{"compound": "rhombohedral Li4NCl", "space_group": "R-3m", "system": "+0.5% biaxial strain in the (0001) plane", "method": "LDA", "remark": "doubtful", "hole effective mass m_h* harmonically averaged over directions [mₑ]": 0.960}
{"compound": "Mg2TiSnO6", "space_group": "R3", "method": "SG4", "hole effective mass m_h* harmonically averaged over directions [mₑ]": 1.625}
{"compound": "Cu2FeCl4", "space_group": "I-42m", "method": "r2SCAN", "hole effective mass m_h* harmonically averaged over directions [mₑ]": 2.896, "highest zone-center phonon frequency of the computed cell [cm^-1]": 323.0, "largest on-site spin moment [Bohr magnetons]": 3.435}
{"compound": "trigonal CdAgLaAs2", "space_group": "P3m1", "method": "optB88-vdW", "hole effective mass m_h* harmonically averaged over directions [mₑ]": 0.096}
{"compound": "orthorhombic VNbO5", "space_group": "Pmn2_1", "method": "rVV10", "hole effective mass m_h* harmonically averaged over directions [mₑ]": 2.230, "G_Hill [GPa]": 42.14, "Young's modulus (Voigt–Reuss–Hill average) [GPa]": 113.3, "highest zone-center phonon frequency of the computed cell [cm^-1]": 943.8, "Poisson's ratio (Voigt–Reuss–Hill average)": 0.344, "longitudinal acoustic velocity (polycrystalline average) [km s⁻¹]": 6.705}
{"compound": "monoclinic ordered Cs1.5Rb0.5PdTe2", "space_group": "C2", "method": "optB88-vdW", "hole effective mass m_h* harmonically averaged over directions [mₑ]": 0.816}
{"compound": "LuBrI2", "space_group": "P21/m", "method": "HSE06", "remark": "doubtful", "hole effective mass m_h* harmonically averaged over directions [mₑ]": 4.050}
{"compound": "monoclinic Al2Cd4PNO4", "space_group": "Cm", "method": "r2SCAN", "hole effective mass m_h* harmonically averaged over directions [mₑ]": 0.905, "highest zone-center phonon frequency of the computed cell [cm^-1]": 744.2, "E_mix (ref. Cd2AlNO2 and Cd2AlPO2, both Cmc21) [meV atom⁻¹]": 35.07}
{"compound": "monoclinic AlGa2P2As", "space_group": "Cm", "method": "optB88-vdW", "hole effective mass m_h* harmonically averaged over directions [mₑ]": 0.213}
{"compound": "Te2As2S", "space_group": "R-3m", "method": "r2SCAN+D3(BJ)", "remark": "doubtful", "hole effective mass m_h* harmonically averaged over directions [mₑ]": 0.293}
{"compound": "hexagonal CaKAt3", "space_group": "P6_3/mmc", "method": "r2SCAN", "hole effective mass m_h* harmonically averaged over directions [mₑ]": 0.878}
{"compound": "rhombohedral ordered AlP0.4As0.2Sb0.4", "space_group": "R3m", "method": "optB86b-vdW", "hole effective mass m_h* harmonically averaged over directions [mₑ]": 0.278}